DFT results

Q: What does r2SCAN+rVV10 give for the reaction S-S + HF → S-F + H-S of one molecule with one S-S bond in amorphous GeS₂ network (at one 2.05 Å bond picked as typical, with the attacked S bonded to 1 S and 1 Ge, and the leaving S to 2 S at an angle of 107° to the bond) (remark: this method missed its lab check on reaction energies; a learned potential made the glass)?
A: The ΔE_rxn (vs. free molecule + empty glass, negative = favourable) is 1.30 eV.

Q: What does HSE06-D3(BJ)//r2SCAN+rVV10 give for the reaction O-H* + Hf(MeCp)2Me(OMe) → O-Hf(MeCp)2(OMe)* + CH4 (Hf(MeCp)2Me(OMe) = methoxo(methyl)bis(methylcyclopentadienyl)hafnium) on amorphous Al₂O₃ with 7.2 OH/nm² (A = 2.22 nm² per cell) (remark: r2SCAN+rVV10 missed its lab check on barriers; one patch of a glass that a learned potential made; the slab has a lower form)?
A: The saddle-point energy relative to the isolated reactants is -0.80 eV.

Task: estimate the rev-vdW-DF2 result for RuSi(110) (CsCl prototype, Ru/Si termination) with C on one Si site 2.1 Å deep (off-site relaxation of C) (remark: this method missed its lab check on pure metals).
Answer: substitution energy E_subst with CH₄ gas minus 2 H₂ as the C source and solid Si as the Si sink 4.05 eV and energy of segregation from the corresponding site 4.2 Å deep to this site (negative if favorable) 0.04 eV

Q: What does LAK on r2SCAN geometries give for an H atom (neighbours Ga at 1.66 Å (which has 3 O), In at 1.96 Å (5 O); nearest O at 2.71 and 2.72 Å) at an O vacancy holding one H (charge 0; as H on metal; the missing O was bonded to 2 In and 2 Ga; nearest metals Ga at 2.0 Å, In at 2.3 Å, Ga at 2.4 Å, In at 2.4 Å and Ga at 3.4 Å) in In-Ga-O in the amorphous phase (In:Ga at. ratio 3:1) (remark: a learned potential made the glass; it may ionize in a larger cell; this form is never the stable one in HSE06)?
A: The s-orbital spin population in the atom's PAW sphere is 0.000 electrons.